Computed values

## the second transition state in the aqueous cleavage of the Y-O bond of Y(OH)F(H2O)-OY(OH)2(H2O) (a cluster model of Y2O3) by F⁻, 3 further explicit waters, etchant at 1 mol/L, a path on which the metal first binds the new group; at this point: Y-O breaks and H transfer
ωB97M-V/SMD//B3LYP-D4 results
WBI(Y–O_leaving): 0.17
intrinsic atomic orbital (IAO) charge on the Y center: 1.48 e
charge of the departing O atom in the intrinsic atomic orbital basis: -0.76 e